DFT results

La+Nb co-substituted HfO₂ with the tetragonal P42/nmc structure (cation-site fractions: 6.25% La, 6.25% Nb), in-plane cell vectors of the polar phase's (001) plane scaled by 0% biaxial strain, own orientation of lowest energy, one special quasi-random Hf₂₈La₂Nb₂O₆₄ cell | PBEsol (remark: not checked against measurements; the tetragonal cell is distorted, and is tetragonal only on average) | shortest edge length of the pseudo-cubic unit cell 5.056 Å | intermediate pseudocubic lattice parameter 5.095 Å | largest pseudocubic lattice parameter 5.252 Å
bare AlN(10-10) surface, C atom (in C3H9Si; bonded to 3 H and Si; one of 2 alike) of reacted SiMe3Cl (split into C3H9Si (on Al and N) and Cl (on Al)), at a coverage of 1.08/nm² | r²SCAN on r²SCAN+rVV10 geometries (remark: other products may be lower) | C Bader charge (ground state) -0.76 e | Bader charge on C in the core-hole state, including the charge of the hole -1.43 e | number of electrons gained by the adsorbate on core-hole formation from Bader analysis, which overestimates the charge transfer 0.14
gas-phase dissociation GaHMe2⁻ → GaHMe + CH3⁻ | ωB97M-V//ωB97X-D3(BJ) (remark: not checked against measurements; the ion is at best metastable) | dissociation energy at 0 K 3.08 eV
In-Ga-Zn oxide (amorphous, 3:1:1 metal atomic ratio), O atom (bonded to 3 In and 1 Ga; 3.93 Å from the defect) at an O vacancy holding one H (charge -1; as H on metal; the missing O was bonded to 2 In and 2 Zn; nearest metals Ga at 1.6 Å, In at 1.6 Å, Zn at 2.1 Å, Ga at 3.2 Å and Zn at 3.4 Å) | r2SCAN (remark: such values missed their lab check; a learned potential made the glass; it may ionize in a larger cell; metals trap two of the electrons, and in HSE06 such forms are almost never as stable as charge +1) | ¹⁷O C_Q 1.63 MHz | quadrupole asymmetry parameter η 0.28
the hcp Ru(0001) / C40 VSi2(0001) junction, listed from the bottom up, matched at 3:1 surface cells, strained by up to 1.7%, close-packed rows parallel | r2SCAN (remark: an idealized interface) | interlayer spacing between the lower Ru and the upper VSi₂ 2.09 Å | shortest Ru–Si bond across the interface of lower Ru and upper VSi₂ 2.35 Å | shortest Ru–V bond across the interface of lower Ru and upper VSi₂ 2.59 Å
reaction MoCl₂* + H* → MoCl* + HCl* on the Mo(110) surface | RPBE//rev-vdW-DF2 (remark: this method puts whole depositions too far uphill) | reaction energy with each species adsorbed separately 2.38 eV
gaseous AsI2⁻, singlet, anion of: arsenic diiodide | ωB97X-D3(BJ) (remark: a ground state's spin is unsure) | E_ZPE 0.033 eV
interstitial hydrogen in amorphous gallium zinc oxide (Ga:Zn = 1:1), S3 (162-atom structural model) | DD-PBE0 (remark: a learned potential made the glass; the activation energy is too high, to judge by measurements; the highest saddle's energy is only estimated) | long-range diffusion barrier relative to the most stable site, q = +1 1.47 eV
wz-AlN:B,Gd with 16.7% B and 16.7% Gd as percentages of all cation sites, cell and ions relaxed to zero stress, single Al₃₂B₈Gd₈N₄₈ SQS cell | r²SCAN+rVV10 (remark: not checked against measurements) | a lattice parameter 3.226 Å | c-axis lattice constant 4.894 Å
GaAs (space group F-43m), recoiling As atom, bonded to 4 Ga, 144-atom cell at 0 K, kicked along [0.17 -1 0.01], 48° from pointing at a bonded neighbour, on a line that passes 1.6 Å from the Ga atom 4.4 Å ahead, one trajectory after a recoil of 15.7 eV | RPBE on r²SCAN geometries (remark: not checked against measurements) | max. PE over trajectory frames (perfect lattice taken as zero) 11.28 eV
monoclinic ZrO₂ (space group No. 14), lanthanum-on-zirconium substitution, charge +2, spin 3/2, about C1 symmetry, nucleus: O with 2 Zr at 2.06 to 2.24 Å, 1 O at 2.31 Å and 1 La at 2.37 Å, 6.0 Å from the atom with the most spin, mean of 2 alike | r²SCAN on HSE06 geometries (remark: a lower, rearranged state exists) | eQV_zz/h at the ¹⁷O nucleus -7.80 MHz | Voronoi spin population of the atom 0.472 electrons
SiBr₂I₂_ads → SiBr₂I_ads + I_ads on silicon-terminated TiSi₂(111) with the C54 structure | optB88-vdW//rev-vdW-DF2 (remark: not checked against measurements) | reaction energy with each species adsorbed separately -1.18 eV
amorphous In-Ga-Zn oxide (In:Ga:Zn = 1:1:2), Ga atom (bonded to 4 O at 1.83 to 1.85 Å), defect-free, quenched sample 1 | r²SCAN with semicore states (remark: such values missed their lab check; a learned potential made the glass; the sign means little, as η is near 1) | nuclear quadrupole coupling constant C_Q of ⁷¹Ga -5.4 MHz
Si₂ON₂ (space group No. 36), tantalum interstitial | HSE06 (remark: a lower state may be missing; spin-orbit coupling matters here, and is left out; less sure for a partly filled d or f shell; the host's gap may be too narrow; this method missed its lab check) | (3+/2+) CTL above the VBM 2.06 eV | (3+/2+) CTL below the CBM 4.54 eV | acceptor ionization energy (0/-) 4.42 eV | (0/-) CTL below the CBM 2.18 eV | (-/2-) CTL above the VBM 5.45 eV | (-/2-) CTL below the CBM 1.14 eV
h-BN (space group P63/mmc), In on B's site | r²SCAN+rVV10 | distance between In and its nearest neighbor N in the -2 charge state 2.11 Å | displacement of In from the lattice site in charge state -2 1.06 Å
gaseous As(OH), name: hydroxoarsenic | r²SCAN-D4//ωB97X-D3(BJ) (remark: not checked against measurements) | vertical ionisation energy (VIE) 8.66 eV | IP_ad 8.53 eV | EA_v 0.64 eV | adiabatic EA 0.76 eV | anion vertical electron detachment energy (VEDE) 0.84 eV